DFT results

hydroxylated (-111) face of monoclinic-phase HfO2 bearing 2.3 terminal and 2.3 bridging OH groups per square nanometer, surface Hf atom (bonded to 5 O, and to F of the adsorbate; 2.0 Å below the adsorbate-free surface's top heavy atom) beside reacted NF3 (split into FN (on O) and 2 × F (on Hf)), coverage 0.76 per nm² by PBEsol ΔSCF on r2SCAN+rVV10 geometries (remark: its lab check passed, but had no case like this; its calibration, in a metal, may not carry over; other products may be lower; less sure for a transition metal in a compound) => core-level Hf 4f7/2 binding energy (from the vacuum level of the adsorbate-free surface, calibrated to one measured line) 21.38 eV